Calculated properties

When TaW$_{3}$Co$_{6}$ [P1] is calculated with PET-OMat-S (machine-learned potential), the atomic volume is 13 A^3/atom.

When Mg$_{2}$Ga [P$\bar{6}$2m] is calculated with AM05, the N(E) within ~0.4 eV of E$_{F}$ is 0.338 states/eV per atom.

We ran DFT-LDA on a lanthanum dopant on a scandium site (La$_\text{Sc}$) (next to 8 Mg and 6 Sc) in CaMg$_{5}$Sc$_{4}$ [P4/mmm] (1 out of 16) and found that its N(E) within ~0.4 eV of E$_{F}$ is 1.108 states/eV per atom.

We ran HSE on a tin dopant on a gallium site (Sn$_\text{Ga}$) (next to 8 Ga and 4 Hf) in Mg$_{2}$HfGa$_{5}$ [C2/m] (1 out of 20) and found that its N(E) within ~0.4 eV of E$_{F}$ is 0.322 states/eV per atom.

We ran GGA-PBEsol on the neutral cobalt vacancy (V$_\text{Co}$) in NbCoP [P31m] (pure-element reservoirs, 27-atom supercell) and found that its E$_{f}$ is 1.6 eV.

We ran HSE on the (100) facet of SrCaGe [P4/nmm] (22.0 Å thick film) and found that its ionisation energy is 3.0 eV.

When a silver dopant on a gold site (Ag$_\text{Au}$) (12-fold site) in MgAu$_{5}$Al [P4/mmm] (1 out of 20) is calculated with AM05 (remark: doubtful: it includes the strain energy of another functional's geometry), the substitution energy E$_{sub}$ is 0.2 eV.

We ran r2SCAN+D3(BJ)-ATM+SOC on the (111) facet of Y$_{6}$In$_{2}$C [Fm$\bar{3}$m] (16.8 Å thick film) (remark: doubtful: it includes the strain energy of another functional's geometry) and found that its surface energy is 1.2 J/m².